PET-OMAD-S (machine-learned potential) predicts that Ti2Sn (space group P63/mmc) has an elastic constant C44 of 45.49 GPa, a Poisson's ratio (Hill average) of 0.296, a longitudinal speed of sound in a polycrystal of 5.251 km/s, a transverse speed of sound in a polycrystal of 2.825 km/s and an elastic Debye temperature of 360.5 K.
PBEsol predicts that CaLi (space group Pm-3m) has an elastic constant C44 of 12.63 GPa, a Drude plasma energy (mean over directions) of 5.386 eV, a resistivity times mean free path, ρλ (mean over directions) of 10.89 10⁻¹⁶ Ω m², a Poisson's ratio (Hill average) of 0.275, a longitudinal speed of sound in a polycrystal of 4.769 km/s and a transverse speed of sound in a polycrystal of 2.656 km/s.
LDA gives Al2CuRh (space group Fm-3m) an elastic constant C44 of 107.6 GPa and a Poisson's ratio (Hill average) of 0.361.
MACE-MPA-0 (machine-learned potential) gives C2VW (space group R3m) an elastic constant C44 of 27.40 GPa, a Poisson's ratio (Hill average) of 0.424, a longitudinal speed of sound in a polycrystal of 5.096 km/s, a transverse speed of sound in a polycrystal of 1.852 km/s and an elastic Debye temperature of 275.4 K.
PET-OMAD-S (machine-learned potential) predicts that Al2GaN4Sc (space group R-3m) has an elastic constant C44 of 139.8 GPa, a Poisson's ratio (Hill average) of 0.218, a longitudinal speed of sound in a polycrystal of 9.449 km/s, a transverse speed of sound in a polycrystal of 5.677 km/s and an elastic Debye temperature of 889.3 K.
PET-OMAD-S (machine-learned potential) gives chalcopyrite AlAs2Ga an elastic constant C44 of 48.45 GPa, a Poisson's ratio (Hill average) of 0.263, a Vickers hardness (empirical estimate) of 5.559 GPa, a longitudinal speed of sound in a polycrystal of 5.052 km/s, a transverse speed of sound in a polycrystal of 2.866 km/s and an elastic Debye temperature of 334.4 K.
PET-OMAD-S (machine-learned potential) predicts that wurtzite mercury sulfide (space group P63mc) has an elastic constant C44 of 11.19 GPa, a Poisson's ratio (Hill average) of 0.394, a longitudinal speed of sound in a polycrystal of 3.156 km/s, a transverse speed of sound in a polycrystal of 1.320 km/s and an elastic Debye temperature of 151.4 K. As measured, HgS (cinnabar, P3121) has a longitudinal speed of sound of 2.4 km/s and a transverse speed of sound of 1.27 km/s. As measured, HgS (phase not stated) has a Debye temperature of 152 K (calorimetric, extrapolated to 0 K).
PET-MAD-S 1.6 (machine-learned potential) predicts that Al2CNZr4 (space group P-3m1) has an elastic constant C44 of 101.9 GPa, a Poisson's ratio (Hill average) of 0.190, a longitudinal speed of sound in a polycrystal of 6.813 km/s, a transverse speed of sound in a polycrystal of 4.217 km/s and an elastic Debye temperature of 539.7 K.